1. Sc3SbTe2 (Immm): DFT-r2SCAN volume per atom 26 A^3/atom
2. Fe5(PO4)4 (P-1): DFT-r2SCAN volume per atom 12 A^3/atom